We ran HSEsol on Ta5VCr2 [I4/mmm] (+3% biaxial strain in the (110) plane) and found that its near-Fermi-level density of states (DOS, window half-width ≈ 0.2 eV) is 0.844 states/eV per atom, its E_strain is 26.77 meV per atom and its mean biaxial stress (tension positive) is 9.822 GPa. When FeBi3O7 [No. 20] is calculated with GGA-PBEsol (remark: not the ground state), the mean atomic volume is 13 Å³/atom. We ran HSE12 on Co5PtCu [No. 107] ([110]–[001] shear strain: +2.25%) and found that its theoretical bandgap energy is 0.0 eV. When Y3Ni3Sn [Cmcm] is calculated with MACE-MPA-0 (machine-learned potential), the lowest zone-center optical phonon frequency (negative if imaginary) is 49.47 1/cm.